First-principles data

AlTe2Br4 in I4/mmm
functional: derived from HSE06 and from an estimate of the branch point (r2SCAN+rVV10)
shifted branch-point energy relative to the conduction band minimum: 0.40 eV

Pt(001) on LaGaO₃(120) (orthorhombic perovskite type)
functional: r2SCAN+rVV10
remark: this method failed a lab check: a work of adhesion's change between two substrates
W_sep: 1.45 J m⁻²
W_adh (upper limit 2 × metal surface energy): 1.45 J m⁻²
contact angle: 115 °

In₀.₆₂₅Ga₀.₃₇₅As₀.₅₆₂₅P₀.₄₃₇₅/Ga₀.₀₆₂₅In₀.₉₃₇₅P, strained to InP (001)
functional: HSE06 with spin–orbit coupling
conduction-band offset (Ga0.0625In0.9375P minus In0.625Ga0.375As0.5625P0.4375): 0.163 eV
valence-band offset (In0.625Ga0.375As0.5625P0.4375 minus Ga0.0625In0.9375P): 0.287 eV
calculated band gap E_g of In₀.₆₂₅Ga₀.₃₇₅As₀.₅₆₂₅P₀.₄₃₇₅: 0.915 eV
calculated band gap E_g of Ga0.0625In0.9375P: 1.36 eV

hexagonal Si₃N₄(101̄0) contacted by cubic Au(111)
functional: r2SCAN+rVV10 with HSE06 band edges
remark: this method failed a lab check: a barrier's change between two metals on one substrate
electron injection barrier: 4.39 eV
hole injection barrier: 1.40 eV
experiment: Au on Si3N4 (amorphous): Schottky barrier for holes 1.9 eV (film)

Ga₀.₃₇₅In₀.₆₂₅As/Al₀.₂₅In₀.₇₅P, strained to InP (001)
functional: HSE06 with spin–orbit coupling
conduction-band offset (Al0.25In0.75P minus Ga0.375In0.625As): 0.707 eV
valence-band offset (Ga0.375In0.625As minus Al0.25In0.75P): 0.516 eV
calculated band gap E_g of Ga0.375In0.625As: 0.536 eV
calculated band gap E_g of Al0.25In0.75P: 1.76 eV

Pnma Co2Si(100) on P63mc CdS(11-20)
functional: r2SCAN+rVV10
shortest film–substrate distance: 2.17 Å
potential step due to the interface dipole: -0.499 eV

cubic SrSe(100) contacted by W(100) (Im3̄m)
functional: r2SCAN+rVV10 with HSE06 band edges
remark: this method failed a lab check: a barrier's change between two metals on one substrate
electron injection barrier: 0.178 eV
hole injection barrier: 2.76 eV

Pm-3m HoTl(110) on Fm-3m CaF2(110)
functional: r2SCAN+rVV10
remark: this method failed a lab check: work of separation
W_sep: 1.22 J m⁻²

Tl₂Sc₆O in Fm3̄m
functional: r2SCAN meta-GGA
mean atomic volume: 20.1 A^3/atom

Fm-3m Pt(111) on R-3 La4Ti3O12(0001)
functional: r2SCAN+rVV10
remark: this method failed a lab check: work of separation
W_sep: 1.11 J m⁻²

cubic CaO(100) contacted by cubic CoSi₂(111)
functional: r2SCAN+rVV10 with HSE06 band edges
remark: this method failed a lab check: a barrier's change between two metals on one substrate
electron injection barrier: 1.81 eV
hole injection barrier: 3.50 eV

hexagonal MoS₂(0001)/rhombohedral Ba₃As₂O₈(0001) interface
functional: r2SCAN+rVV10
W_sep: 0.322 J m⁻²
shortest film–substrate distance: 3.54 Å
potential step due to the interface dipole: 0.475 eV

cubic KBr(100) deposited on cubic NaBr(100)
functional: r2SCAN+rVV10 with HSE06 band edges
valence-band offset (KBr minus NaBr): -0.0211 eV
conduction-band offset (KBr minus NaBr): 0.157 eV

monoclinic Ga₂O₃(100)/tetragonal AgAlTe₂(103) interface
functional: r2SCAN+rVV10
W_sep: 0.607 J m⁻²
shortest film–substrate distance: 1.78 Å
potential step due to the interface dipole: -0.862 eV

PtSe₂/MoSSe vdW heterojunction
functional: r2SCAN+rVV10 with HSE06 band edges
conduction-band offset (PtSe₂ minus MoSSe): -0.406 eV

BePt₂Ta in P4/mmm
functional: r2SCAN meta-GGA
total magnetic moment per atom: 0.00 μB per atom

AlMn₂W₃ in P3̄m1
functional: r2SCAN meta-GGA
calculated energy band gap: 0.00 eV

orthorhombic CoB(110)/orthorhombic SrSnO₃(010) interface, lattice match 4
functional: r2SCAN+rVV10
remark: this method failed a lab check: work of separation
W_sep: 2.67 J m⁻²

cubic Pt(111)/hexagonal ZrTe(101̄1) interface
functional: r2SCAN+rVV10
shortest film–substrate distance: 2.55 Å
contact potential difference Φ(Pt) − Φ(ZrTe): 2.65 eV

Ir(001) on YPO₄(100) (zircon type)
functional: r2SCAN+rVV10
film–substrate separation: 2.00 Å

cubic SrTiO₃(110)/monoclinic Zn₂V₂O₇(021) interface
functional: r2SCAN+rVV10
W_sep: 1.35 J m⁻²
shortest film–substrate distance: 1.94 Å
potential step due to the interface dipole: -1.60 eV

Pmc21 InGaN2(010) [wurtzite (10-10)] on C2/c BiO2(100)
functional: r2SCAN+rVV10
W_sep: 0.958 J m⁻²
shortest film–substrate distance: 2.17 Å
potential step due to the interface dipole: 0.588 eV

tetragonal MoB(001)/tetragonal SnF₄(001) interface, lattice match 2
functional: r2SCAN+rVV10
remark: this method failed a lab check: work of separation
W_sep: 0.451 J m⁻²

SnHfCa₂O₆ in P2₁/c
functional: r2SCAN meta-GGA
formation energy from the elements: -3.08 eV atom⁻¹

InAs/Al₀.₆₂₅Ga₀.₃₇₅As₀.₂₅Sb₀.₇₅, strained to InP (001)
functional: HSE06 with spin–orbit coupling
conduction-band offset (Al₀.₆₂₅Ga₀.₃₇₅As₀.₂₅Sb₀.₇₅ minus InAs): 1.15 eV
valence-band offset (InAs minus Al₀.₆₂₅Ga₀.₃₇₅As₀.₂₅Sb₀.₇₅): -0.266 eV
calculated band gap E_g of InAs: 0.319 eV
calculated band gap E_g of Al₀.₆₂₅Ga₀.₃₇₅As₀.₂₅Sb₀.₇₅: 1.20 eV

IrOs₂TiZrSc in P4mm
functional: r2SCAN meta-GGA
mean atomic volume: 16.3 A^3/atom

tetragonal CuBS₂(110) contacted by cubic Ag(100)
functional: r2SCAN+rVV10 with HSE06 band edges
remark: this method failed a lab check: a barrier's change between two metals on one substrate
electron injection barrier: 1.09 eV
hole injection barrier: 1.65 eV

Co₆WTa(101̄0) slab in P6̄m2, spin polarization neglected
functional: GGA-PBEsol
surface energy per unit area: 3.25 J m⁻²

tetragonal ZnF₂(100) deposited on cubic Cu₃NbSe₄(110)
functional: r2SCAN+rVV10 with HSE06 band edges
valence-band offset (ZnF₂ minus Cu₃NbSe₄): -4.34 eV
conduction-band offset (ZnF₂ minus Cu₃NbSe₄): -0.336 eV

tetragonal SnF₄(001) contacted by hexagonal WN(101̄0)
functional: r2SCAN+rVV10 with HSE06 band edges
remark: this method failed a lab check: a barrier's change between two metals on one substrate
electron injection barrier: 0.0774 eV
hole injection barrier: 5.47 eV

tetragonal HfO₂(100)/cubic GaN(110) interface
functional: r2SCAN+rVV10
W_sep: 1.93 J m⁻²
shortest film–substrate distance: 1.87 Å
potential step due to the interface dipole: -0.928 eV

cubic Si(111) deposited on hexagonal Al₅C₃N(0001), lattice match 2
functional: r2SCAN+rVV10 with HSE06 band edges
valence-band offset (Si minus Al₅C₃N): 1.13 eV
conduction-band offset (Si minus Al₅C₃N): -0.0593 eV